Computed values

Formula & Symmetry & Case & Method & Remark & Result & experimental value \\
\hline
reaction Ti(CH3)Cl3* → TiCl3* + CH3* on Al-terminated γ-TiAl(110) precovered with 17.5 Al per nm² & - & periodic surface cell of 1.37 square nanometres & RPBE//rev-vdW-DF2 & the path may rise further; only an estimate, as no saddle converged & transition-state level on the energy profile, with the gas-phase reactant as zero 0.38 eV & - \\
5-atom ruthenium nucleus on the surface of monolayer MoTe$_2$ & - & energetically preferred 3D or upright adsorption geometry & r2SCAN+rVV10 & - & minimum Ru-Ru interatomic distance in the cluster 2.27 angstrom; minimum distance to surface Te atoms 2.48 angstrom; total Bader charge of the cluster -0.23 e; net Hirshfeld spin moment of the cluster 5.1 μB; cluster–support adhesion energy, E$_{adh}$ (gas-phase cluster fixed in the adsorbed geometry as reference, positive for binding) 6.14 eV & - \\
surface reaction CH$_2$N* → CH$_2$* + N* over η2-CuAl(001) (Al/Cu termination, b < c < a setting) & - & - & rev-vdW-DF2 & this method missed its lab check; a structure isn't fully relaxed & energy barrier for the surface reaction from the adsorbed initial state 1.91 eV & - \\
interstitial O near the interface of SiO$_2$ on Si$_{0.5}$Ge$_{0.5}$(001) strained to Si & - & in Si$_{0.5}$Ge$_{0.5}$, 1.7 Å from interface 1, bonds to 2 Si in charge state 0, to 3 Si in charge state -2 & HSE & one site in one model; a metastable level; its depth differs with its charge; this method missed its lab check; includes rebonding & E$_T$,vert(-1→-2) − E$_V$(Si$_{0.5}$Ge$_{0.5}$) 0.95 eV; lattice relaxation energy following the vertical -1 → -2 transition 0.44 eV; 1D configuration coordinate offset ΔQ, charge states -1/-2 5.1 amu^½ Å & - \\
unsupported 6-cation-layer (001) slab cleaved from ferroelectric o-HfO$_2$ (Pca21) & - & P along [001], 1×2 supercell, 2 each of OH⁻ on the (+) polar surface and H⁺ on the (−) polar surface, Hf-site doping with 2 Sm plus 1 O vacancy per 52 Å² supercell, Sm in cation layer 1 counted from the (−) surface & PBEsol on r2SCAN+rVV10 geometries & not checked against measurements; sensitive to the arrangement of H & Δ[E$_{vac}$(+P face) − E$_{vac}$(−P face)] on doping -0.76 eV & - \\
the reaction H2* → 2 H* on Ru(0001) precovered with 2.9 CH2CHCH2 per nm² & - & 1.02 nm² cell & RPBE//rev-vdW-DF2 & not checked against measurements & reaction energy relative to isolated adsorbed species, without coadsorbate interactions -0.56 eV & - \\
unsupported 6-cation-layer (111) slab cleaved from ferroelectric o-Hf$_{0.5}$Zr$_{0.5}$O$_2$ (Pca21) & - & polar axis c, Hf and Zr in alternate planes, with 1 × (OH⁻ added on the positive face and H⁺ added on the negative face), doped with 1 Sr for Hf and 1 O vacancy per 45 Å² cell, dopants in the outermost cation layer at the polarization's negative face & PBEsol on r2SCAN+rVV10 geometries & not checked against measurements; includes a lasting rearrangement of the host & solution energy E$_{sol}$ referenced to NaCl-type SrO and monoclinic HfO$_2$ -1.358 eV per Sr & - \\
InGaZnO4 & P2/m & Ga on Zn's site next to a vacancy of Zn, with its cations ordered, net spin 1 μB at charge +2 and 0 μB at charge +1 & HISS & one charge is never the lowest (negative U); such values missed their lab check & vertical optical emission energy, conduction band to defect, charge +2 before capture 0.76 eV; vertical photoionization energy for electron emission from charge state +1 4.04 eV; vertical photoionization energy for hole emission from charge state +2 3.29 eV & - \\
a-In-Ga-O (cation ratio In:Ga = 1:2) & - & In atom (bonded to 5 O and 1 H; to 5 O without the defect; 2.45 Å from the defect) at interstitial H (charge -1; as H on metal; nearest metals Ga at 1.7 Å, In at 1.9 Å, In at 2.4 Å, Ga at 2.9 Å and Ga at 3.4 Å) & LAK on r2SCAN geometries & such values missed their lab check, which had only other elements; a learned potential made the glass; usually not the lowest form at this charge & ¹¹⁵In nuclear quadrupole coupling constant (C_Q) -189 MHz & - \\
a-Ga-Zn-O (cation ratio Ga:Zn = 2:1) & - & Ga atom (neighbours O at 1.80, 1.87 and 1.90 Å; H at 1.60 Å; nearest metal Ga at 2.83 Å; 1.6 Å from the defect) at an O vacancy holding one H (charge +1; as H on metal; the missing O was bonded to 2 Ga and 2 Zn; nearest metals Ga at 1.7 Å, Ga at 2.2 Å, Zn at 2.5 Å, Zn at 2.5 Å and Zn at 2.9 Å) & LAK on r2SCAN geometries & such values missed their lab check; a learned potential made the glass & ⁷¹Ga quadrupolar coupling constant C_Q -21.1 MHz; asymmetry parameter η of the electric field gradient tensor 0.78 & - \\
hydroxylated hexagonal La$_2$O$_3$(0001) with 10.0 × 10¹⁴ OH per cm² & - & band of the La-O stretch of O bonded to Hf and three La (mixed with the La-O stretch of OH bonded to three La; the lower in wavenumber of 2 such; one mode per cell) at the reacting site after the step O-H* + O-HfCl3* → (O)2HfCl2* + HCl (earlier: HfCl4 binds at O-H and loses Cl as HCl), slab model with a cell area of 1.2 nm² & GGA-PBEsol & one of several forms of this termination; the product may have lower forms & mean bond distance of the stretching bonds 2.607 angstrom & - \\
step HCOOH* + I* → HCOO* + HI* on Mo(321) with a preadsorbed I coverage of 5.4 nm⁻² & - & periodic surface cell of 1.11 square nanometres & harmonic transition-state theory on rev-vdW-DF2 & this method missed its lab check on clean surfaces' barriers; the layer rearranges into a higher form than its reference, and a lower one may exist; the path's real top is probably higher; only an estimate, as no saddle converged & base-10 logarithm of the per-site forward rate constant in s⁻¹ at 200 °C and unit coverages 7.2; base-10 logarithm of the per-site forward rate constant in s⁻¹ at 300 °C and unit coverages 8.4; base-10 logarithm of the per-site forward rate constant in s⁻¹ at 400 °C and unit coverages 9.3; log10 of the reverse rate constant in s⁻¹ at 300 °C, per site at unit coverages 9.6 & - \\
MeOH adsorbed on bare tetragonal SrTiO3(001), TiO2-ended & - & molecular adsorption, coverage 0.83 nm⁻² & ωB97M-V//r2SCAN+rVV10 & the real surface's reconstruction is left out & binding energy to the surface (negative if bound) -1.17 eV & - \\
m-HfO$_2$ & - & silicon–tungsten complex ($\mathrm{Si_{Hf}}$–$\mathrm{W_{Hf}}$), total spin moment of 2 μB in the 0 charge state and 1 μB in the -1 charge state, with a metastable structure in the -1 charge state & HSE & - & mass-weighted lattice relaxation ΔQ between the 0 and -1 charge states 3.75 amu^½ Å; largest atomic displacement between the 0 and -1 charge states 0.19 angstrom & - \\
Ni & Fm-3m & (401) surface, unreconstructed, vicinal to (100) & GGA-PBEsol & not checked against measurements & work function φ 4.78 eV & Ni (Fm-3m): work function 4.9 eV (photoelectric) \\
AlH(CH$_3$)$_2$ adsorbate on NiAl(100), Al-terminated & - & - & detailed balance with unit sticking on rev-vdW-DF2 & this method missed its lab check on binding energies; some starts fell apart, so it may be short-lived & log10 of the rate constant for desorption in s⁻¹ at 200 °C -4.7; log10 of the rate constant for desorption in s⁻¹ at 300 °C -0.8; log10 of the rate constant for desorption in s⁻¹ at 400 °C 1.9 & - \\
amorphous phase of In-Ga-Zn-O with 5:1:6 cation stoichiometry & - & In atom (bonded to 5 O; to 6 O without the defect; 2.49 Å from the defect) at an O vacancy with one H 2.5 Å away (charge -1; as H on metal; the missing O was bonded to 2 In and 2 Zn; the metals nearest to the vacant site are In at 1.6 Å, In at 1.9 Å, In at 2.5 Å, Zn at 2.5 Å and Zn at 2.8 Å) & HSE06 on r2SCAN geometries & such values missed their lab check, which had only other elements; a learned potential made the glass; it may ionize in a larger cell; metals trap two of the electrons, and in HSE06 such forms are almost never as stable as charge +1; includes a lasting rearrangement of the glass; the sign means little, as η is near 1 & ¹¹⁵In nuclear quadrupole coupling constant (C_Q) 140 MHz & - \\
amorphous SiO$_2$ surface bearing 4.1 OH per square nanometer & - & etch step (*O)2SiF2 + HF(g) + MeOH(g) → (*O)SiF3 + *OH + CH3OH(g) (HF breaking the Si-O back bond, with MeOH as the proton's relay; once the site has reacted with 1 HF), attack on the 1.61 Å bond of the Si with pre-reaction bonds to F (1.57, 1.58 Å) and O (1.60, 1.61 Å), in a cell of 1.45 nm² & HSE06-D3(BJ)//r2SCAN+rVV10 with a ωB97M-V cluster correction & r2SCAN+rVV10 missed its lab check on barriers; a higher saddle may lie on the way; one patch of a glass that a learned potential made; one site of one small amorphous model; the surface is metastable, as it has a lower form & reverse activation energy relative to the adsorbed products 0.25 eV & - \\
bixbyite In2O3 & Ia-3 & Ir on In's site, on the In site with 6 O neighbours at a mean 2.18 Å, net spin 2 μB at charge +2 and 1 μB at charge +1 & HSE06 + one-dimensional multiphonon theory & from an extrapolated curve; other routes probably dominate; such values missed their lab check badly, and real capture can be far faster & direct multiphonon electron capture cross-section at 300 K, charge state +2 1.4e-15 cm²; direct multiphonon electron capture cross-section at 150 K, charge state +2 1.4e-15 cm²; direct multiphonon electron capture cross-section at 450 K, charge state +2 1.7e-15 cm²; electron capture coefficient C$_n$ at 300 K by direct multiphonon capture, initial charge state +2 3.5e-08 cm³/s; E$_a$ of the electron capture cross section around 300 K, defect initially in charge state +2 0.01 eV & - \\
an O vacancy near the interface of GeO2 on Ge(001) & - & 5.1 Å into the amorphous GeO2 from interface 2, total charge 0, reaction: Ge-Ge + a free H atom → Ge• + H-Ge, or a bridge of H & LC-ωPBE + transition-state theory with a kT/h prefactor & one path at one site in one model; not checked against measurements & log10 of the ZPE-corrected reverse rate constant in s⁻¹ at 125 °C -14.7; log10 of the ZPE-corrected reverse rate constant in s⁻¹ at 400 °C -3.2 & - \\
AlH$_2$Cl* → AlHCl* + H*, Al/Cu-terminated θ-CuAl$_2$(101) & - & - & harmonic transition-state theory on rev-vdW-DF2 & this method missed its lab check on barriers & base-10 logarithm of the forward reaction rate constant in s⁻¹ at 200 °C 11.5; base-10 logarithm of the forward reaction rate constant in s⁻¹ at 300 °C 11.8; base-10 logarithm of the forward reaction rate constant in s⁻¹ at 400 °C 12.0; log10 of the reverse rate constant in s⁻¹ at 300 °C, per site at unit coverages 10.0; log10 γ at 300 °C, γ = reaction probability per gas-surface collision 0.0 & - \\
wurtzite GaN & P63mc & Be on Ga's site next to F on N's site, charge +1, Cs symmetry, local vibrational mode: the 2nd highest of 5 & HSE06 at r2SCAN's lattice & may lie within the host's longitudinal optical band & harmonic frequency 786 cm⁻¹ & - \\
breaking of the Si-O bond of Si(OH)$_2$F-OH by HF and HCl together in aqueous medium & - & 3 additional explicit water molecules, 1 M preassociated etchant, associative pathway & ωB97M-V/SMD//B3LYP-D4 & this method missed its lab check & complexation free energy at 25 °C (reactant complex minus separated reactants) 15.7 kJ/mol; relative Gibbs energy of TS1 (Si-F bond forming and H transfer, 25 °C, separated reactants taken as zero) 43.8 kJ/mol; relative free energy ΔG of the adduct IM1 at 25 °C (separated reactants taken as zero) 22.5 kJ/mol; relative Gibbs energy of the adduct INT2 (25 °C, separated reactants as zero) 8.8 kJ/mol; ΔG(TS3, Si–O cleavage) vs. separated reactants at 25 °C 14.0 kJ/mol; G(product complex) − G(separated reactants) at 25 °C -9.0 kJ/mol & - \\
Al$_8$Mo$_3$ & C2/m & nitrogen–vacancy complex ($\mathrm{N_{i}}$–$\mathrm{V_{Mo}}$), Mo(4i) vacancy, cell angle β = 101° & r2SCAN + defect scattering theory & not checked against measurements; only the initial slope, as a whole at.% may add far less; may not be converged with the cell's size & average residual resistivity per at.% over crystal directions, dilute limit 3800 μΩ cm per at.%; Δρ$_0$,a/c in the dilute limit 3030 μΩ cm per at.%; Δρ$_0$,b/c in the dilute limit 5900 μΩ cm per at.%; specific residual resistivity along the c axis (dilute limit) 2770 μΩ cm per at.% & - \\